Calculated properties

compound  symmetry  system  functional  remark  result
In_Mo in MoSi₂(110) (tetragonal, Mo/Si termination, site depth 2.3 Å)  -  -  BEEF-vdW on rescaled rev-vdW-DF2 geometries  the same calculation in rev-vdW-DF2 missed its lab check on pure metals  E_subst for In replacing Mo, with μ(In) = E(InH₃, gas) − (3/2)E(H₂, gas) and μ(Mo) = E(solid Mo) per atom 2.58 eV; energy of segregation from the corresponding site 4.6 Å deep to this site (negative if favorable) -0.67 eV
amorphous In-Ga-Zn oxide (In:Ga:Zn = 3:2:1)  -  O atom (neighbours Ga at 1.90 Å (which has 5 O), Zn at 1.93 Å (4 O), Zn at 1.97 Å (5 O), In at 2.64 Å (5 O); 2.66 Å from the defect) at an O vacancy (charge +2; the missing O was bonded to 2 In, 1 Ga and 1 Zn; nearest metals In at 2.4 Å, In at 2.5 Å, Ga at 2.6 Å, Zn at 2.9 Å and Zn at 3.0 Å)  LAK ΔSCF on r2SCAN geometries  not checked against measurements; a learned potential made the glass; without the cell's charged background, about 0.2 eV higher per unit of positive charge  ΔEB(O 1s) with respect to the pristine-film O average 0.11 eV
bond scission step SiH₂I₂* → SiH₂I* + I* on the Co/Si-terminated (100) facet of CoSi at an initial coverage of 8.5 Cl* per nm²  -  1.17 nm² cell  rev-vdW-DF2  this method missed its lab check on clean surfaces' barriers; the surface itself rearranges; it may split as it lands; the saddle has no imaginary mode on a rigid slab; the layer rearranges into a higher form than its reference, and a lower one may exist; the barrier may be too low, as DFT didn't follow the whole path  Ea from the adsorbed reactant 2.29 eV
Mo substituting for Ir at the Σ3 (112)[11̄0] symmetric tilt grain boundary in IrAl with the CsCl structure  -  one solute atom per 0.88 nm²  RPBE  not checked against measurements  Rice-Wang change in cleavage work per impurity atom (negative when embrittling), impurity at its minimum-energy site on either cleaved surface 0.74 eV
monoclinic ordered In₀.₁₂₅Al₀.₈₇₅N  Cm, monoclinic  aluminum-site platinum (PtAl), an ordered alloy, on the 2a site with 4 N neighbours at a mean 1.91 Å  r2SCAN with HSE06 band edges  spin-orbit coupling matters here, and is left out; less sure for a partly filled d or f shell; an unsure finite-size correction; the host's gap may be too narrow  E(3-/2-) - E_VBM 4.11 eV; E_CBM - E(3-/2-) 0.42 eV
transition state of the gas-phase oxidative addition Ru(Me-amd)2(CO) + SiH2Cl2 → Ru(Me-amd)2(SiH2Cl)Cl(CO)  -  singlet path; Me-amd: N,N'-dimethylacetamidinate  ωB97X-D3(BJ)  -  imaginary frequency magnitude 69 cm^-1; Hirshfeld charge of the first reactant fragment 0.18 e
SiHCl₃* → SiHCl₂* + Cl* over RuSi(110) in the CsCl structure type, Ru/Si-terminated, carrying 2.1 TMM/nm²  -  0.97 nm² cell, tmm: trimethylenemethane  rev-vdW-DF2  this method missed its lab check on clean surfaces' barriers  activation energy of the reverse reaction from the separately adsorbed products 1.85 eV; saddle-point energy with respect to the gaseous reactant 0.14 eV
exit-channel complex of the protolysis TaH(CH₃O)₄(g) + H₂(g) → TaH₂(CH₃O)₃(g) + CH₃OH(g)  -  singlet  PBE0-D3(BJ)//ωB97X-D3(BJ)  not checked against measurements  enthalpy at 298 K with respect to the infinitely separated reactants 83.4 kJ/mol
TaCl₅/Ta(110), clean surface  -  coverage 0.81 per nm², reacted: split into TaCl3 (on Ta) and 2 × Cl (on Ta), 2 Ta-Cl bonds opened  vdW-DF2  the same calculation in r2SCAN+rVV10 missed its lab check; other products may be lower  reactive chemisorption energy, gas-phase reference (negative = exothermic) -3.98 eV
tetragonal ordered In₀.₅Al₀.₅P  P4̄m2, tetragonal  phosphorus-site silicon (SiP)  r2SCAN with HSE06 band edges  a charge may not be stable; this method missed its lab check  highest stable charge q 1 e
amorphous Ta2O5 with 4.7 OH per nm²  -  Cl atom (in Cl4Ta; bonded to Ta; accepting an H bond from O; one of 4 alike) of the adsorbed product of the step O-H* + TaCl5 → O-TaCl4* + HCl, coverage 0.79 per nm²  PBEsol ΔSCF on r2SCAN+rVV10 geometries  not checked against measurements; one small patch, and a learned potential made the glass; the surface is metastable, as it has a lower form; the product may have lower forms  Cl 2p3/2 CLS relative to gas-phase TaCl₅ (Cl bonded to Ta, averaged over 5 atoms) -2.30 eV
amorphous In-Ga-Zn oxide (In:Ga:Zn = 1:3:6)  -  Zn atom (bonded to 4 O at 1.94 to 2.09 Å), defect-free, quenched sample 5  HSE06 on r2SCAN geometries  such values missed their lab check; a learned potential made the glass  ⁶⁷Zn quadrupolar coupling constant C_Q 17.0 MHz
SiO₂ on Si₀.₇₅Ge₀.₂₅(110) pseudomorphic to Si  -  Si dangling bond (backed by three Si, a centre of the Pb family) near the interface, 0.7 Å into the Si0.75Ge0.25 from interface 2, total charge 0, reaction: Si-H + H′2 → Si-H′ + HH′  HISS  one path at one site in one model; the same calculation in HSE06 missed its lab check  initial-state energy relative to the isolated neutral passivated site and gas-phase H₂ 0.57 eV; ΔETS relative to a lone neutral passivated DB and H₂ gas 3.23 eV; E_final − [E(isolated neutral passivated site) + E(H₂, gas)] 0.57 eV
wurtzite GaN  P63mc  Be on Ga's site next to a vacancy of Ga, net spin 1 μB at charge +1 and 0 μB at charge 0, in a metastable form at charge 0  DFT-HSE06  the same atoms are lower as another defect  mass-weighted lattice relaxation ΔQ between the +1 and 0 charge states 1.63 amu^½ Å; largest shift in atomic position between the relaxed +1 and 0 charge states 0.12 angstrom
Si vacancy near the nitrided SiO₂/4H-SiC interfaces on both polar faces  -  3.8 Å into the 4H-SiC from interface 2, the C face, (000-1), of 4H-SiC against nitrided SiO2, at a site bonded to 4 C  DFT-HSE06  one site in one model  M_tot (spin) for charge state -3 1 μB; smallest C-C interatomic distance across the vacant site (charge state -3) 3.30 angstrom; highest Hirshfeld atomic spin density, on C, q = -3 0.57 μB
amorphous In-Ga-Zn-O (In:Ga:Zn = 3:1:1)  -  O atom (bonded to 3 In and 1 Ga at 1.89 to 2.35 Å), defect-free, quenched sample 7  HSE06 on r2SCAN geometries  such values missed their lab check; a learned potential made the glass  ¹⁷O quadrupole coupling C_Q (eQV_zz/h) -2.00 MHz
added Ni atom in a-Zn₂SiO₄  -  charge +1, Fermi level at mid-gap, mean over cells' lowest sites  r2SCAN+rVV10 on r2SCAN geometries  not checked against measurements; a learned potential made the glass  incorporation energy with respect to bulk Ni 0.43 eV; solution energy relative to a free Ni atom -4.42 eV
clean β2(2×4) reconstruction of GaAs(001)  -  neutral Bi atom on As's site, 2.55 nm² cell  HSE06-D3(BJ)//r2SCAN+rVV10  r2SCAN+rVV10 missed its lab check  segregation energy from the seventh atomic layer to the top atomic layer, negative if favourable -0.94 eV; segregation energy from the seventh atomic layer to the third atomic layer (a fourfold site) (negative if favourable) -0.40 eV; segregation energy from the seventh atomic layer to the third atomic layer (a threefold site next to one anion) (negative if favourable) -1.02 eV; segregation energy from layer 7 to layer 5, negative if favored -0.20 eV
one Nb atom on substrate-free monolayer 1H-WSe₂ with an isolated O_Se point defect in the top Se sublayer  -  where it lands from above  r2SCAN+rVV10  this method missed its lab check  z − z_mid, with z_mid the mid-plane of the sheet 2.46 angstrom
the third transition state in the aqueous cleavage of the Si-O bond of Si(OH)2F-OSi(OH)3 (a cluster model of SiO2) by acid hydrolysis with H3O⁺  -  2 further explicit waters, etchant at 1 mol/L, associative path; at this point: Si-O breaks and H transfer  ωB97M-V/SMD//B3LYP-D4  -  Si-O WBO (bond to leaving group) 0.28; central Si atomic charge (IAO) 1.97 e; IAO charge q(O) of the leaving atom -0.83 e
Ge(111) with a full top-site H termination (one H per top Ge atom) after adsorbing 4.8 HCl per nm²  -  1.25 nm² cell  r2SCAN+rVV10  a rebuilt layer, which a real surface needn't reach; from a provisional projection  ICOHP(H-Ge), mean for added H bonded to 1 Ge -6.10 eV; ICOBI bond index of the H–Ge bonds, averaged over added H with Ge coordination number 1 0.93
fivefold site of GaF₃(011̄2)  -  reaction Ga* + CH3CN(g) → Ga(CH3CN)* at a top Ga atom (originally bonded to 5 F), 2.01 nm² cell  ωB97M-V//r2SCAN+rVV10  not checked against measurements  ligand uptake energy (negative = exothermic) -1.83 eV
reaction CH₃N(CH)CH₃* → N(CH₃)₂* + CH* on Al-terminated D0₂₃-ZrAl₃(110)  -  -  r2SCAN+rVV10//rev-vdW-DF2  the same calculation in rev-vdW-DF2 missed its lab check  Ea from the adsorbed reactant 0.82 eV
dissociation of adsorbed (CH₃)₂NNH₂ into adsorbed CH₃N(CH₂)NH₂ and H on Mo(110) with 1.7 preadsorbed ethylbenzene molecules per nm²  -  1.75 nm² cell, PhEt: ethylbenzene  harmonic transition-state theory on rev-vdW-DF2  this method missed its lab check on clean surfaces' barriers; the search may have missed a lower arrangement of the layer; may be too fast, as any rise to the separated fragments isn't counted  log₁₀ of the forward rate constant kf (s⁻¹) at 200 °C 10.5; log₁₀ of the forward rate constant kf (s⁻¹) at 300 °C 10.9; log₁₀ of the forward rate constant kf (s⁻¹) at 400 °C 11.2